DFT results

formula	space group	system	theory	effective mass of electrons [m_e]
trigonal GaB<sub>2</sub>N<sub>2</sub>P	P3m1	at 10 GPa	DFT (PBEsol)	0.39
orthorhombic Ba<sub>2</sub>ZrPbO<sub>6</sub>	Pmmm	on the lattice of Ba2ZrTiO6	DFT (PBE)	0.24
rhombohedral Sr<sub>2</sub>NF	R-3m	-	PBE+D2	0.33
rhombohedral K<sub>4</sub>CdAs<sub>2</sub>	R-3m	-	PBE+D3	0.23